First-principles data

r²SCAN gives In on Si's site next to interstitial H in diamond cubic Si in Fd-3m (charge 0, C1 but nearly Cs symmetry, local vibrational mode: the highest of 2, mainly a stretch of Si-H) (remark: rough, as the stretch pulls hard on its neighbours) a ν_harm of 2268 cm-1, a harmonic frequency calculated in the 64-atom host supercell with one k-point of 2264 cm-1 and a harmonic frequency with the defect's H replaced by D of 1621 cm-1.